Simulation summary

We ran r²SCAN ΔSCF on r²SCAN+rVV10 geometries on a surface Hf atom (bonded to 6 O, and to N of the adsorbate; 0.9 Å below the adsorbate-free surface's top heavy atom; one of 3 alike) beside the adsorbed product of the step Ta(NMe2)5 → Ta(NMe2)4* + NMe2* on clean m-HfO₂(1̄11) (surface coverage 0.76 nm⁻²) (remark: its lab check passed, but had no case like this; the product may have lower forms; less sure for a transition metal in a compound) and found that its binding energy offset of the hafnium 4f7/2 photoemission peak from the substrate's own peak is -0.02 eV, its initial-state contribution to the Hf 4f7/2 core-level shift relative to the substrate peak is 0.02 eV and its final-state component of the Hf 4f7/2 CLS (referenced to the substrate line) is -0.04 eV.

We ran HSE06 on a vacancy of O next to a vacancy of O in α-quartz SiO2 in P3221 (net spin 0 μB at charge 0 and 1 μB at charge -1, in a metastable form at charge 0) and found that its acceptor ionization energy (-1/0) is 6.83 eV and its E_CBM - E(-1/0) is 0.99 eV.